DFT results

[r2SCAN] Au(3 3 1) surface: surface energy per unit area = 1.00 J m-2 [measured: Au (Fm-3m): mean surface energy = 1.4 J/m² (solid-vapor)]
[r2SCAN] Pd3Te2(11-23) surface [R32]: surface energy per unit area = 0.67 J m-2
[r²SCAN+rVV10] Na2ZrN2 [P-3m1], (0001) surface: surface energy per unit area = 0.20 J m-2
[r2SCAN] Ba2PtAg(3 1 1) surface [Fm-3m] (remark: perhaps lowered by a distortion): surface energy per unit area = 0.51 J m-2
[r2SCAN] ε-HfH2(2 1 3) surface: surface energy per unit area = 1.61 J m-2
[r2SCAN] B2 OsAl(2 1 1) surface: surface energy per unit area = 2.71 J m-2
[PBE] L10 PtZn(1 0 2) surface: surface energy per unit area = 1.46 J m-2
[r2SCAN] AlWO4(1 1 -1) surface [C2/m]: surface energy per unit area = 1.65 J m-2
[PBE] IrPtBe2(1 0 0) surface [Fm-3m]: surface energy per unit area = 2.48 J m-2
[r2SCAN] CuS2(0 1 0) surface [Pnnm]: surface energy per unit area = 0.30 J m-2
[r2SCAN] HfTi2(11-20) surface [P6/mmm]: surface energy per unit area = 2.11 J m-2
[r2SCAN] Sr2Ir3Ga(10-11) surface [R-3m]: surface energy per unit area = 1.02 J m-2
[r²SCAN+rVV10] PaIn3(1 1 0) surface [Pm-3m]: surface energy per unit area = 1.38 J m-2
[r2SCAN] CaNiAl4Si2(10-11) surface [P-3m1], non-spin-polarized: surface energy per unit area = 1.25 J m-2
[r2SCAN] BaNi12B6(02-21) surface [R-3m], non-spin-polarized: surface energy per unit area = 1.94 J m-2
[r2SCAN] Ce2N2Te [I4/mmm], (105) surface: surface energy per unit area = 0.79 J m-2
[PBE] YPt(1 1 1) surface [Pm-3m]: surface energy per unit area = 1.13 J m-2
[PBE] PdTl2(1 0 0) surface [I4/mcm]: surface energy per unit area = 0.45 J m-2
[r²SCAN+rVV10] Y2Ni2Pb [Cmmm], (111) surface, no spin: surface energy per unit area = 1.32 J m-2
[PBE] ThRh2(10-11) surface [P63/mmc]: surface energy per unit area = 1.44 J m-2
[r2SCAN] Ba2Pd2Al(1 0 0) surface [Fdd2]: surface energy per unit area = 0.62 J m-2
[r2SCAN] NaReN2(0001) surface [P63/mmc], alternate slab termination (remark: may be polar): surface energy per unit area = 2.51 J m-2
[r2SCAN] Ba2RhPt2 [Cmce], (010) surface: surface energy per unit area = 0.58 J m-2
[r2SCAN] cristobalite-type PON(1 0 1) surface [I212121] (remark: may be polar): surface energy per unit area = 2.02 J m-2
[r2SCAN] cubic perovskite KPaO3(1 1 0) surface: surface energy per unit area = 1.06 J m-2
[PBE] Th2Sn [P63/mmc], (11-20) surface: surface energy per unit area = 1.01 J m-2
[r2SCAN] LaPd2In [P63/mmc], (0001) surface: surface energy per unit area = 1.09 J m-2
[r2SCAN] DyIrSi3 [I4mm], (110) surface: surface energy per unit area = 1.49 J m-2
[r2SCAN] HfGaSb(0 0 1) surface [I4/mmm]: surface energy per unit area = 0.61 J m-2
[r²SCAN+rVV10] LaPd3Se4(2 1 1) surface [Pm-3n]: surface energy per unit area = 0.86 J m-2
[r²SCAN+rVV10] TiMoN2(10-11) surface [R-3m] (remark: perhaps lowered by a distortion): surface energy per unit area = 1.85 J m-2
[r2SCAN] ZnAlF5(0 1 0) surface [Immm]: surface energy per unit area = 1.05 J m-2